Computed values

## trigonal Pb3C2Ge (space group P3m1, no. 156)
r²SCAN results
density of states N(E) averaged over approximately EF ± 0.4 eV: 0.217 states/eV per atom